{"compound": "aminated m-HfO2(001) carrying 3.8 μ2-NH2 and 3.8 μ2-OH per nm²", "system": "those unreacted O-H bonds that were held in place (1 per cell) around the step N-H* + HfCl4 → N-HfCl3* + HCl, slab model with a cell area of 1.1 nm²", "method": "finite-field PBEsol", "remark": "not checked against measurements; the product may have lower forms; each bond is taken as a local mode", "summed infrared intensity of their stretches (after the step, field normal to the surface) [km/mol]": 2}
{"compound": "alpha-cristobalite SiO2 (101) surface carrying 4.9 × 10¹⁴ single silanols/cm²", "system": "those unreacted O-H bonds that were held in place (1 per cell) around the step O-HfCl3* + Me2NNH2 → O-HfCl2(NHNMe2)* + HCl (earlier: HfCl4 binds at O-H and loses Cl as HCl), slab model with a cell area of 1.6 nm²", "method": "finite-field PBEsol", "remark": "not checked against measurements; the product may have lower forms; each bond is taken as a local mode", "summed infrared intensity of their stretches (after the step, field normal to the surface) [km/mol]": 160}